Task: estimate the PBEsol result for a neutral Nb-on-Sr antisite (site 1 of 2) in Sr3Nb2TiO9 (P-3m1) (30-atom cell).
Answer: DOS near E_F (about ±0.4 eV) 0.309 states/eV per atom

Task: estimate the PBEsol result for a 2D sheet of PdPtBrCl3.
Answer: E_mix (reference: PdPtCl4 and PdPtBr4 sheets of the same type) 2.602 meV per atom

Task: estimate the PET-MAD-S 1.6 (machine-learned potential) result for a Cl atom occupying a Se lattice site (Cl_Se) (site 4 of 4) in orthorhombic ordered Cd0.875Hg0.125Se0.75Te0.25 (Amm2) (1-in-12 replacement).
Answer: ΔE_sub -0.20 eV

Task: estimate the PBEsol result for tetragonal NbP(110) surface (I41md) (7.1 Å slab).
Answer: work function φ 4.05 eV

Task: estimate the r2SCAN result for hexagonal CsCaBr3(10-10) surface (P63/mmc) (13.4 Å slab).
Answer: surface formation energy 0.08 J/m2

Task: estimate the PBEsol result for a Sb atom occupying a Se lattice site (Sb_Se) in a sheet of ordered AlTe0.5Se0.5 (1-in-9 replacement).
Answer: total spin moment per cell 1 μB and maximum site-projected spin moment 0.190 μB

Q: What does PBE+D3(BJ) give for a 2D sheet of monoclinic In5GaSe6 (Cm) (1 ML) (remark: doubtful)?
A: The electron affinity χ is 4.36 eV.

Task: estimate the PBEsol result for a (001) film of In (about 13 Å thick).
Answer: work function φ 4.01 eV

Q: What does HSE06 give for the (001) surface plane of low cristobalite (SiO2) (10.7 Å slab)?
A: The electron affinity χ is 3.96 eV.
Measurements on SiO2 (amorphous) find an electron affinity of 0.9 eV (300 K, approximate).

Q: What does PBE give for cubic AgSe(110) surface (F-43m) (10.3 Å slab)?
A: The DOS near E_F (about ±0.2 eV) is 0.876 states/eV per atom.

Q: What does PBE+D3(BJ) give for a 2D sheet of rhombohedral ordered WSe1.75S0.25 (R3m) (1 ML) (remark: doubtful)?
A: The electron affinity χ is 3.41 eV.

Task: estimate the MACE-MPA-0+D3(BJ) (machine-learned potential) result for a neutral Ga-on-Al antisite defect (Ga_Al) (site 1 of 3) in trigonal Ga3Al3As5Sb (P3m1) (36-atom cell, chemical potentials of the pure elements).
Answer: E_form 0.23 eV